Computed values

gaseous NClBr⁻, triplet, in loosely held pieces, anion of: bromochloronitrogen
functional: ωB97X-D3(BJ)
N–Cl separation: 1.595 angstrom
N–Br separation: 4.780 angstrom
Br-N-Cl bond angle: 0 °